Calculated properties

| compound | system | functional | remark | result |
|---|---|---|---|---|
| hydroxylated rutile SnO₂(110) carrying 4.7 terminal OH per nm² and 4.7 bridging OH per nm² | tetrakis(dimethylamido)hafnium adsorbed on a full inhibitor layer of (dimethylamino)trimethylsilane (bound by SiMe3(NMe2) + H* → SiC3H9* + C2H7N; 2.3 per nm²), less one molecule per cell,, 1.29 nm² cell | optB88-vdW//r2SCAN+rVV10 | not checked against measurements; sensitive to the slab's thickness | ΔE_ads for the molecularly adsorbed state (negative = stable) -1.43 eV |
| bare (110) face of tungsten | reaction WF6 → WF5* + F* at a full inhibitor layer of butanethiol (bound by BuSH → C4H9S* + ½ H2; 6.1 per nm²), less one molecule per cell,, 1.48 nm² cell | optB88-vdW//r2SCAN+rVV10 | not checked against measurements; the inhibitors move aside, over an unknown barrier; the reference layer relaxed to a lower form | adsorbed-product state energy with respect to the isolated reactants -2.24 eV |
| bare Cu(111) | reaction [C6H6O3P]* + HfCl4 → Cl* + [C6H6O3P]HfCl3* at a full inhibitor layer of phenylphosphonic acid (bound by PhPO3H2 → PC6H6O3* + ½ H2; 4.7 per nm²), 1.48 nm² cell, gas at 10 Pa | transition-state theory on rev-vdW-DF2//r2SCAN+rVV10 | not checked against measurements; a higher saddle may lie on the way; from a constrained structure, not a true saddle; includes a rearrangement of the surface; the product can fall back, so it assumes a further step that takes 1 s; with estimated vibrations | common logarithm of the net per-site reaction rate in s⁻¹ at 150 °C, competition from other reactions ignored -20.8; common logarithm of the net per-site reaction rate in s⁻¹ at 250 °C, competition from other reactions ignored -19.3; common logarithm of the net per-site reaction rate in s⁻¹ at 350 °C, competition from other reactions ignored -18.3 |
| amorphous HfO2 with 6.7 OH per nm² | reaction O-[C4H12NSi]* + MoCl5 → O-MoCl4* + [C4H12NSi]Cl at a full inhibitor layer of bis(dimethylamino)dimethylsilane (bound by SiMe2(NMe2)2 + H* → SiC4H12N* + C2H7N; 1.7 per nm²), less one molecule per cell,, 1.19 nm² cell | HSE06-D3(BJ)//r2SCAN+rVV10 | not checked against measurements; one patch of a glass that a learned potential made | saddle-point energy relative to the isolated reactants -0.31 eV; adsorbed-product state energy with respect to the isolated reactants -1.07 eV; ΔE_rxn (separated reactants → separated products) -0.97 eV |
| a-Al₂O₃ slab with 7.2 surface OH per nm² | H2 adsorbed on a full inhibitor layer of 1-octanethiol (bound by OctSH + OH* → C8H17S* + H2O; 4.5 per nm²), 1.11 nm² cell, gas at 10 Pa | transition-state theory on r2SCAN+rVV10 | this method missed its lab check on layers' densities and losses; one patch of a glass that a learned potential made; the slab has a lower form | log10(θ) at adsorption-desorption equilibrium for the intact molecule, 250 °C, reactions ignored -9.2 |
| bare (0001) face of ruthenium | reaction C2H5S* + H2O → C2H6S + OH* at a full inhibitor layer of diethyl sulfide (bound by Et2S → C2H5S* + C2H5*; 2.5 per nm²), 1.57 nm² cell | r2SCAN+rVV10 | this method missed its lab check on layers' densities and losses; the reference surface relaxed to a lower form | reaction barrier from the adsorbed state 1.20 eV; saddle-point energy relative to the isolated reactants 0.66 eV; adsorbed-product state energy with respect to the isolated reactants 0.57 eV; ΔE_rxn (separated reactants → separated products) 1.91 eV; by-product desorption energy 1.35 eV |
| pristine (100) surface of TiN | MoO2Cl2 adsorbed on a full inhibitor layer of butanoic acid (bound by nPrCOOH → C4H7O2* + ½ H2; 5.6 per nm²), less one molecule per cell,, 1.78 nm² cell | rev-vdW-DF2//r2SCAN+rVV10 | not checked against measurements; it binds more strongly between the inhibitors; the adsorbed precursor is ionized, so this holds only at about one per cell | ΔE_ads for the molecularly adsorbed state (negative = stable) -0.62 eV |
| H-terminated Si(100)-(2×1) (one H per dimer atom) vs. a-SiO₂ (4.1 OH/nm²) | initial uptake of tetraisopropoxohafnium with no inhibitor, precursor at 10 Pa | transition-state theory on r2SCAN+rVV10 (no better than guessing on published processes) | this method missed its lab check on sticking probabilities; first steps on ideal surfaces, not a film's selectivity; one patch of a glass that a learned potential made; the limits are for a further step that takes 1 s or no time; the slab has a lower form; this approach missed its lab check on selectivity | log10(uptake rate on H-terminated Si / uptake rate on SiO₂) at 150 °C (lower bound) -12.7; log10(uptake rate on H-terminated Si / uptake rate on SiO₂) at 250 °C (lower bound) -11.5; log10 uptake rate ratio (H-terminated Si/SiO₂, 150 °C, upper bound) -10.6; log10 uptake rate ratio (H-terminated Si/SiO₂, 250 °C, upper bound) -10.1 |
| NH₂/OH/NH-terminated amorphous Si₂N₂O (1.7, 3.4 and 3.4 groups/nm², respectively) | reaction O-H* + Ru(EtCp)2 → O-Ru(EtCp)* + EtCpH (Ru(EtCp)2 = bis(ethylcyclopentadienyl)ruthenium) at a full inhibitor layer of (dimethylamino)trimethylsilane (bound by SiMe3(NMe2) + H* → SiC3H9* + C2H7N; 2.5 per nm²), 1.18 nm² cell | rev-vdW-DF2//r2SCAN+rVV10 | not checked against measurements; from a constrained structure, not a true saddle; its edge-sharing tetrahedra may be unusually reactive; one patch of a glass that a learned potential made; the slab has a lower form | saddle-point energy relative to the isolated reactants 4.45 eV; reaction barrier from the adsorbed state 5.04 eV; shift of the transition-state energy by the inhibitor, inhibited less uninhibited surface, each at its best site 3.26 eV |
| 4H-SiC(0001) surface with one OH group bonded to each topmost Si | reaction O-H* + RuCp2 → O-Ru(C5H5)* + CpH (RuCp2 = bis(cyclopentadienyl)ruthenium), 0.98 nm² cell | optB88-vdW//r2SCAN+rVV10 | not checked against measurements; on the hexagonally stacked one of this polytype's two terraces | adsorbed-product state energy with respect to the isolated reactants 0.90 eV; ΔE_rxn (separated reactants → separated products) 1.37 eV; by-product desorption energy 0.47 eV |
| bare WC(0001), ending in W | reaction Hf(NMe2)4 → Hf(NMe2)3* + NMe2* (Hf(NMe2)4 = tetrakis(dimethylamido)hafnium) at a full inhibitor layer of aniline (bound by aniline → C6H6N* + ½ H2; 3.4 per nm²), 0.88 nm² cell, gas at 10 Pa | transition-state theory on r2SCAN+rVV10 | not checked against measurements; crowded by its periodic images; from a constrained structure, not a true saddle; the layer has a lower form; with estimated vibrations | log10 of the prefactor of the reaction from the adsorbed state in s⁻¹ at 250 °C 8.3; log k (base 10, k in s⁻¹) for the surface reaction from the adsorbed state at 250 °C -54.8 |
| methylated amorphous SiO2 (a model of SiOCH), with 2.8 Si-CH3 and 1.4 OH per nm², carrying the product of O-H* + Ru(dmpd)2 → O-Ru(dmpd)* + Hdmpd | reaction Ru(dmpd)* + H2 → RuH(dmpd)* + H* (with that H on an atom that held the fragment), 1.45 nm² cell | ωB97M-V//r2SCAN+rVV10 | not checked against measurements; one patch of a glass that a learned potential made; the precursor's own reaction is doubtful; the slab may have a lower form | reaction barrier from the adsorbed state 1.08 eV; saddle-point energy relative to the isolated reactants 0.49 eV; adsorbed-product state energy with respect to the isolated reactants 0.24 eV |
| a-MoO₃ surface (4.1 OH nm⁻²) representing the native oxide of molybdenum | reaction O-H* + Mo(MeCp)(CO)2(NO) → O-Mo(CO)2(NO)* + MeCpH (Mo(MeCp)(CO)2(NO) = dicarbonyl(methylcyclopentadienyl)(nitrosyl)molybdenum), 1.46 nm² cell, gas at 10 Pa | transition-state theory on r2SCAN+rVV10 | this method missed its lab check on sticking probabilities; a higher saddle may lie on the way; a lower path may exist; a spin crossing wasn't calculated; one patch of a glass that a learned potential made; with estimated vibrations | log10 of the prefactor of the reaction from the adsorbed state in s⁻¹ at 250 °C 12.0; log k (base 10, k in s⁻¹) for the surface reaction from the adsorbed state at 250 °C 0.6 |
| non-crystalline Si₃N₄ with 4.3 surface NH₂ and 4.3 surface NH per square nanometer | reaction N-H* + Hf(NMe2)4 → N-Hf(NMe2)3* + HNMe2 (Hf(NMe2)4 = tetrakis(dimethylamido)hafnium) at a full inhibitor layer of 1,2-ethanedithiol (bound by ethanedithiol + NH2* → C2H5S2* + NH3; 3.4 per nm²), less one molecule per cell,, 1.16 nm² cell | HSE06-D3(BJ)//r2SCAN+rVV10 | not checked against measurements; its edge-sharing tetrahedra may be unusually reactive; one patch of a glass that a learned potential made; the reference layer relaxed to a lower form; the slab has a lower form | saddle-point energy relative to the isolated reactants 1.10 eV; reaction barrier from the adsorbed state 2.12 eV; shift of the transition-state energy by the inhibitor, inhibited less uninhibited surface, each at its best site 2.03 eV; adsorbed-product state energy with respect to the isolated reactants -0.27 eV; ΔE_rxn (separated reactants → separated products) 0.00 eV |
| model native oxide of W: a-WO₃, 4.1 OH nm⁻² | reaction O-[C5H13O2Si]* + MoO2Cl2 → O-MoOCl2(O[C5H13O2Si])* at a full inhibitor layer of trimethoxy(propyl)silane (bound by Si(nPr)(OMe)3 + H* → SiC5H13O2* + CH4O; 2.0 per nm²), less one molecule per cell,, 1.46 nm² cell | HSE06-D3(BJ)//r2SCAN+rVV10 | not checked against measurements; one patch of a glass that a learned potential made | adsorbed-product state energy with respect to the isolated reactants -0.11 eV |
| bare cubic TaN(100), distorted | reaction Ta(NMe2)5 → Ta(NMe2)4* + NMe2* (Ta(NMe2)5 = pentakis(dimethylamido)tantalum) at a full inhibitor layer of acetic acid (bound by AcOH → C2H3O2* + ½ H2; 5.2 per nm²), less one molecule per cell,, 1.54 nm² cell, gas at 10 Pa | transition-state theory on optB88-vdW//r2SCAN+rVV10 | not checked against measurements; from a constrained structure, not a true saddle; its electronic state is in doubt; the ideal slab's distortion is peculiar to this cell; with estimated vibrations | kB T² d ln k/dT for the reaction from the adsorbed state at 250 °C 1.83 eV; log k (base 10, k in s⁻¹) for the surface reaction from the adsorbed state at 250 °C -7.4; base-10 logarithm of the per-site forward rate in s⁻¹ at 250 °C, assuming no reverse reaction -11.0 |
| 2×1 reconstruction of Si(100) with one OH and one H coadsorbed on each dimer and OH at the same end of every dimer in a row | reaction O-H* + Hf(MeCp)2Me(OMe) → O-Hf(MeCp)2(OMe)* + CH4 (Hf(MeCp)2Me(OMe) = methoxo(methyl)bis(methylcyclopentadienyl)hafnium), 1.18 nm² cell, gas at 10 Pa | transition-state theory on optB88-vdW//r2SCAN+rVV10 | r2SCAN+rVV10 missed its lab check on sticking probabilities; with estimated vibrations | log k (base 10, k in s⁻¹) for the surface reaction from the adsorbed state at 250 °C 4.9 |
| wurtzite CoO(0001) with 5.7 bridging OH per nm² (a model of cobalt's native oxide) | reaction C4H12NOSi* + H* → C4H13NOSi at a full inhibitor layer of bis(dimethylamino)dimethylsilane (bound by SiMe2(NMe2)2 + H* → SiC4H12N* + C2H7N; 2.8 per nm²), 1.40 nm² cell | HSE06-D3(BJ)//r2SCAN+rVV10 | r2SCAN+rVV10 missed its lab check on layers' densities and losses | energy of reaction to the adsorbed products 1.74 eV; overall reaction energy to the desorbed, non-interacting products 2.92 eV; by-product desorption energy 1.17 eV |
| bare Pt(111) | reaction Hf(NMe2)4 → C8H23HfN4* + H* (by C-H scission; Hf(NMe2)4 = tetrakis(dimethylamido)hafnium) at a full inhibitor layer of pyridine (bound by pyridine → C5H4N* + ½ H2; 4.2 per nm²), 1.67 nm² cell, gas at 10 Pa | transition-state theory on optB88-vdW//r2SCAN+rVV10 | not checked against measurements; a product has no bond to the surface, and might desorb; assumes that the H is carried off; no saddle was found; the inhibitors move aside, over an unknown barrier; the products lie above the transition state; with estimated vibrations | common logarithm of the net per-site reaction rate in s⁻¹ at 150 °C, competition from other reactions ignored -13.0; common logarithm of the net per-site reaction rate in s⁻¹ at 250 °C, competition from other reactions ignored -11.5; common logarithm of the net per-site reaction rate in s⁻¹ at 350 °C, competition from other reactions ignored -10.4 |
| bare (110) face of molybdenum | reaction MoF6 → MoF6* (between the inhibitors) at a full inhibitor layer of trimethoxy(propyl)silane (bound by Si(nPr)(OMe)3 → SiC5H13O2* + CH2O* + ½ H2; 2.0 per nm²), 1.54 nm² cell, gas at 10 Pa | transition-state theory on rev-vdW-DF2//r2SCAN+rVV10 | not checked against measurements; from a constrained structure, not a true saddle; the adsorbed precursor is ionized, so this holds only at about one per cell; the top may be a constrained point on the way into the layer; with estimated vibrations | kB T² d ln k/dT for the reaction from the adsorbed state at 400 °C 0.38 eV; log k (base 10, k in s⁻¹) for the surface reaction from the adsorbed state at 400 °C 9.3 |